{"compound": "wurtzite InN", "space_group": "P63mc", "system": "Cd on In's site", "method": "HSE06", "d_NN(Cd–N) at q = 0 [angstrom]": 2.22, "Cd displacement from the ideal lattice site, charge state 0 [angstrom]": 0.05}